Computed values

## Ga₄GeSb₂Se(101) slab (I4̄2m)
r2SCAN+rVV10 results
surface energy σ: 0.74 J/m^2

## CaPdCu (Imma), (101) surface
RPA, on RPBE's structures results
CO adsorption energy (RPA): -0.92 eV

## ThCu2Ge2 (I4/mmm), (116) surface
DFT (r2SCAN) results
workfunction: 3.90 eV

## HfTiN₂(101̄4) slab (R3̄m)
RPBE results
O adsorption energy (RPBE): -0.85 eV
C adsorption energy (RPBE): 3.20 eV
carbon adsorption energy minus oxygen adsorption energy calculated with the RPBE functional: 4.05 eV